Calculated properties

(101) surface of α-cristobalite SiO$_2$ with 4.9 Q³ silanols/nm², band of the O-H stretch of weakly hydrogen-bonded OH bonded to Hf and Si (one mode per cell) at the reacting site after the step O-HfCl3* + iPrOH → O-HfCl2(OiPr)* + HCl (earlier: HfCl4 binds at O-H and loses Cl as HCl), cell area 1.6 nm² by rev-vdW-DF2 (remark: not checked against measurements; the product may have lower forms) → per-cell infrared absorption intensity for light polarized normal to the surface 1.4 km/mol